Calculated properties

## amorphous InGaZnO4 of low density (4.75 g/cm³), O atom (bonded to 1 Ga and 2 Zn at 1.81 to 1.98 Å), defect-free, quenched sample 1
r²SCAN results
remark: such values missed their lab check; a learned potential made the glass
¹⁷O quadrupolar coupling constant C_Q: 5.22 MHz
asymmetry ηQ of the quadrupole coupling tensor: 0.56

## amorphous In-Ga-Zn oxide (In:Ga:Zn = 4:2:3), O atom (bonded to 3 In and 1 Zn; 3.19 Å from the defect) at an O vacancy holding two H (charge +2; as one H on metal and a hydroxyl; the missing O was bonded to 3 In; nearest metals In at 2.1 Å, In at 2.5 Å, Zn at 2.8 Å, In at 2.9 Å and Zn at 3.4 Å)
HSE06 on r²SCAN geometries results
remark: such values missed their lab check; a learned potential made the glass
¹⁷O quadrupolar coupling constant C_Q: -1.32 MHz

## amorphous indium-gallium oxide (2:1 In:Ga), O atom (bonded to 2 In and 1 Ga; 3.05 Å from the defect) at an O vacancy (charge 0; the missing O was bonded to 2 In and 1 Ga; nearest metals In at 1.7 Å, In at 1.7 Å, Ga at 2.6 Å, Ga at 3.1 Å and Ga at 3.3 Å)
HSE06 on r²SCAN geometries results
remark: such values missed their lab check; a learned potential made the glass; it may ionize in a larger cell
¹⁷O quadrupolar coupling constant C_Q: 6.19 MHz

## amorphous 2:2:1 indium-gallium-zinc oxide, O atom (bonded to 1 In and 2 Ga at 1.88 to 2.14 Å), defect-free quenched configuration #6
LAK on r²SCAN geometries results
remark: such values missed their lab check; a learned potential made the glass
¹⁷O quadrupolar coupling constant C_Q: 5.83 MHz